{"compound": "chalcopyrite CuBSe₂", "space_group": "#122", "system": "uniaxial strain ∥ [110]: -1.5%", "method": "MS-PBEl", "volume [Å³/atom]": 16.8}
{"compound": "zirconium trisulfide", "space_group": "#11", "system": "uniaxial strain ∥ [100]: +1%", "method": "rVV10", "energy relative to the unstrained cell [meV/atom]": 0.567, "uniaxial stress, positive in tension [GPa]": 0.929}
{"compound": "LaAu₄", "space_group": "#139", "method": "MS-B86bl", "volume [Å³/atom]": 21.3}
{"compound": "ZnAl₄As₄S", "space_group": "#160", "method": "r2SCAN+rVV10", "calculated band gap [eV]": 1.76}
{"compound": "perovskite rubidium calcium hydride", "method": "PET-MAD-S 1.6 (machine-learned potential)", "lowest optical phonon at the zone centre (negative if imaginary) [cm⁻¹]": 112.0}
{"compound": "thallium hafnium bromide", "space_group": "#12", "method": "DD-RSH-CAM+SOC", "calculated band gap [eV]": 4.96}
{"compound": "In2CH2", "space_group": "P-3m1", "method": "PBEsol", "energy of formation [eV/atom]": 0.67}
{"compound": "Cu₂B₂STe₂Se", "space_group": "#5", "method": "r²SCAN", "mean distance from Se to its 2 nearest neighbours [Å]": 2.115, "mean distance from Te to its 2 nearest neighbours [Å]": 2.282}
{"compound": "CaCsSCl", "space_group": "R3m", "method": "rVV10", "energy of formation [eV/atom]": -2.13}
{"compound": "Ca₄PBiCl₂", "space_group": "#10", "method": "HSE06", "energy of formation [eV/atom]": -1.60}
{"compound": "Ca₄H₅F₃", "space_group": "#215", "method": "PET-OMAD-S (machine-learned potential)", "shear modulus (Hill average) [GPa]": 32.42, "Young's modulus (Hill average) [GPa]": 83.61, "highest zone-centre vibration of the computed cell [cm⁻¹]": 986.2, "energy of mixing from CaF2 and CaH2 in the Fm-3m structure [meV/atom]": 12.90, "Poisson's ratio (Hill average)": 0.289, "longitudinal speed of sound in a polycrystal [km/s]": 6.810}
{"compound": "AlB2P2Sb", "space_group": "P3m1", "system": "on the lattice of GaB2P2Sb", "method": "HSE06", "calculated band gap [eV]": 1.01}
{"compound": "NbWRu6Si4", "space_group": "I4/mmm", "system": "at 2 GPa", "method": "PBEsol", "remark": "without LO-TO splitting", "top optical phonon [cm-1]": 423}
{"compound": "SrZnPd4", "space_group": "Cmmm", "method": "HSE06", "density of states within about 0.4 eV of the Fermi level [states/eV per atom]": 0.301, "shear modulus (Hill average) [GPa]": 41.54, "Young's modulus (Hill average) [GPa]": 109.5, "highest zone-centre vibration of the computed cell [cm⁻¹]": 224.3, "Poisson's ratio (Hill average)": 0.318, "longitudinal speed of sound in a polycrystal [km/s]": 4.240}
{"compound": "Rb₂BaThSe₄", "space_group": "#10", "method": "PBEsol", "calculated smallest direct gap [eV]": 1.921}
{"compound": "Ag₇TaO₆", "space_group": "#146", "method": "OFR2", "energy of formation [eV/atom]": -0.74}
{"compound": "Mo₆AgNi", "space_group": "#200", "method": "r²SCAN", "density [g/cm³]": 10.20, "mean distance to the nearest neighbour [Å]": 2.480, "lattice constant a [Å]": 4.943, "mean distance from the Ag site to its 12 nearest neighbours [Å]": 2.783}
{"compound": "Al₅As₂Sb₃", "space_group": "#119", "system": "-1% (001) biaxial strain", "method": "PBEsol", "volume [Å³/atom]": 26.4}
{"compound": "Mg7S2Se3Te2", "space_group": "R3m", "system": "+2% biaxial strain in the (0001) plane", "method": "PBEsol", "lattice constant a [Å]": 4.316, "lattice constant c [Å]": 71.81, "density [g/cm³]": 3.123, "mean distance to the nearest neighbour [Å]": 2.560, "shortest distance from Mg to its first shell of neighbours [Å]": 2.444, "longest distance from Mg to its first shell of neighbours [Å]": 2.786}
{"compound": "Bi3Sb2Te", "space_group": "P-3m1", "method": "PBEsol", "remark": "without LO-TO splitting", "top optical phonon [cm-1]": 125}
{"compound": "Na₂CdSnS₄", "space_group": "#82", "method": "DSH", "calculated band gap [eV]": 3.95}
{"compound": "tulameenite (FePt₂Cu)", "method": "HISS", "net moment [μB/atom]": 0.97}
{"compound": "TiPd₇", "space_group": "#139", "method": "EAM (force field)", "lowest optical phonon at the zone centre (negative if imaginary) [cm⁻¹]": 88.75}
{"compound": "BaCu₄As₂", "space_group": "#65", "system": "external pressure of 10 GPa", "method": "r2SCAN+SOC", "density of states within about 0.2 eV of the Fermi level [states/eV per atom]": 0.354}